Calculated properties

| formula | space group | case | functional | remark | result |
|---|---|---|---|---|---|
| amorphous In-Ga-Zn oxide (In:Ga:Zn = 2:1:3) | - | Zn atom (bonded to 4 O; 2.79 Å from the defect) at an O vacancy (charge 0; the missing O was bonded to 3 In and 1 Zn; nearest metals In at 1.9 Å, Zn at 2.3 Å, In at 2.4 Å, In at 2.5 Å and Zn at 2.8 Å) | DFT (r2SCAN) | not checked against measurements; a learned potential made the glass; it may ionize in a larger cell; with the core hole its sign may differ | initial-state ΔBE(Zn 1s) vs. the Zn mean in the defect-free film -0.16 eV; initial-state ΔBE(Zn 1s) vs. the same atom without the defect 0.02 eV |
| α-cristobalite SiO2(101) with 4.9 single silanols per nm² | - | band of the O-H stretch of hydrogen-bonded OH bonded to Al and Si (one mode per cell) at the reacting site after the step O-SiMe3* + AlCl3 → O-AlCl2* + SiMe3Cl (earlier: SiMe3(NMe2) binds at O-H and loses NMe2 as HNMe2), 1.6 nm² cell | r2SCAN+rVV10 | not checked against measurements; the product may have lower forms | infrared band strength per cell for out-of-plane polarisation 1.3 km/mol |
| a-InZnO (In:Zn = 1:3) | - | Zn atom (bonded to 3 O and 1 H; to 4 O without the defect; 1.75 Å from the defect) at an O vacancy with one H 3.2 Å away (charge -1; as H on metal; the missing O was bonded to 4 Zn; the metals nearest to the vacant site are Zn at 1.5 Å, Zn at 1.6 Å, Zn at 2.0 Å, Zn at 2.7 Å and Zn at 3.2 Å) | DFT (r2SCAN) | not checked against measurements; a learned potential made the glass; it may ionize in a larger cell; metals trap two of the electrons, and in HSE06 such forms are almost never as stable as charge +1; without the cell's charged background, about 0.2 eV higher per unit of positive charge; with the core hole its sign may differ | initial-state ΔBE(Zn 1s) vs. the Zn mean in the defect-free film 0.04 eV; initial-state ΔBE(Zn 1s) vs. the same atom without the defect -0.04 eV |
| α-Al2O3 | - | hydrogen-gallium pair (H_i–Ga_Al), μ_tot(q = +1) = 0 μB, μ_tot(q = 0) = 1 μB, q = +1 in a metastable atomic configuration | DD-r2SCAN | one charge is never the lowest (negative U); from an extrapolated curve; such values missed their lab check | Franck–Condon energy EFC in final charge state 0, from the ground-state geometry of initial charge state +1 4.30 eV |
| a-InGaO (In:Ga = 3:1) | - | In atom (bonded to 6 O; 3.67 Å from the defect) at an O vacancy with one H 3.6 Å away (charge -1; as H on metal; the missing O was bonded to 3 In and 1 Ga; the metals nearest to the vacant site are Ga at 1.3 Å, In at 1.7 Å, In at 2.6 Å, In at 2.6 Å and In at 3.7 Å) | HSE06 on r2SCAN geometries | such values missed their lab check, which had only other elements; a learned potential made the glass; metals trap two of the electrons, and in HSE06 such forms are almost never as stable as charge +1; the sign means little, as η is near 1 | ¹¹⁵In nuclear quadrupole coupling constant (C_Q) 158 MHz |
| GaN | - | nitrogen-manganese pair (N_i–Mn_Ga), charge 0, spin 5/2, about C1 symmetry, nucleus: Mn with 5 N at 1.89 to 2.07 Å, part of the defect and with the most spin | r2SCAN on HSE06 geometries | not checked against measurements; a state with opposed spins is lower; not HSE06's ground state; the sign means little, as η is near 1 | ⁵⁵Mn NQCC (eQV_zz/h) -27.3 MHz |
| SiC | P63mc | W substituting for Si at the C-core basal-plane 90° Shockley partial, 4H polytype, Burgers vector 1/3⟨1-100⟩, line along ⟨11-20⟩, glide plane (0001), core structure: glide set, with the single-period reconstruction, one defect per 12.3 Å of line | DFT (r2SCAN) | this method missed its lab check in Si; the clean core has a lower form, which was corrected for | dislocation binding energy with the Fermi level at the middle of the band gap, positive if attractive, defect charge +1 in the bulk and 0 at the dislocation core 2.74 eV; Eb to the dislocation (q = +2, Eb > 0 attractive) 1.44 eV; Eb to the dislocation (q = +1, Eb > 0 attractive) 1.91 eV; Eb to the dislocation (q = 0, Eb > 0 attractive) 2.78 eV |
| bare TiN(111), ending in Ti | - | recoil ejection of Ti from the surface, kick along the outward normal to the Ti atom, which has 3 Ti-N bonds to the surface and is outermost, 0.93 nm² cell at 0 K | r2SCAN molecular dynamics | not checked against measurements; r2SCAN probably overstates the slab's magnetism; the free atom's calculated spin isn't the real one's | threshold recoil energy Eth 7.01 eV; threshold recoil energy normalized to the frozen-atom removal energy 1.04 |
| ordered Mg0.75Cd0.25Te | P-43m | carbon dopant on a magnesium site, chemically ordered alloy | r2SCAN+rVV10 | - | number of unpaired electrons per defect of charge +2 0.0; number of unpaired electrons per defect of charge +1 1; number of unpaired electrons per defect of charge 0 0.0; number of unpaired electrons per defect of charge -1 1; number of unpaired electrons per defect of charge -2 0.0; number of unpaired electrons per defect of charge -3 1 |
| gaseous BeO | - | name: beryllium monoxide | binary-encounter-Bethe (BEB) theory on G0W0 levels//ωB97X-D3(BJ) | not checked against measurements | electron-impact TICS at 100 eV 4.39 Å²; electron-impact TICS at 200 eV 3.51 Å²; electron-impact TICS at 500 eV 2.09 Å²; electron-impact TICS at 1000 eV 1.27 Å² |
| luzonite-type Ga0.75Al0.25As | - | nickel interstitial defect, chemically ordered alloy | r2SCAN with HSE06 band edges | a lower state may be missing; such peaks were too low in GaN | luminescence band maximum for radiative capture of an electron by the defect with charge +1 1.16 eV |
| monoclinic HfO2 | P21/c | Mg on Hf's site next to W on Hf's site, charge -2, spin 1, about C1 symmetry, nucleus: Hf with 7 O at 2.04 to 2.24 Å, 3.42 Å from the atom with the most spin | DD-PBE0 on HSE06 geometries | - | N↑ − N↓ in the atom's Voronoi cell 0.003 electrons |
| an O vacancy with added 2 H near the interface of HfO2 on GaN(0001) | - | 0.8 Å into the amorphous HfO2 from interface 1, the Ga face, (0001), of GaN against HfO2 | HISS | one site in one model; includes a wider rearrangement of the stack; a lower structure may be missing; not checked against measurements | energy change upon passivation, with atoms supplied by or released as H2 molecules and the Fermi energy at the center of the GaN bandgap (negative when exothermic) -1.49 eV |
| reactant adduct in the vapor-phase ligand-exchange step MoF5 + SiH2I2 → MoF4I + SiH2FI | - | doublet spin state | ωB97X-D3(BJ) | - | r_Si–F (bond formed during the reaction) 2.86 Å; Mayer bond index of the Si-F bond that the reaction creates 0.05 |
| elementary step CH3Cl* → CH3* + Cl* on D0₂₃-type ZrAl3(110) with Al termination | - | - | rev-vdW-DF2 | this method missed its lab check | barrier height from the adsorbed reactant to the transition state 0.39 eV; apparent activation energy relative to the gas-phase reactant 0.02 eV |
| polar orthorhombic (Pca21) Hf0.25Zr0.75O2 with Y on 6.25% of the cation sites and compensating vacancies on 1.56% of the O sites | - | stress-free, one quasi-random Zr23Hf7Y2O63 cell, uniform polarization reversal through the tetragonal structure | r2SCAN+rVV10 | - | V‡ per cation site 34.04 Å³; calculated bandgap energy (at the transition state) 4.2 eV |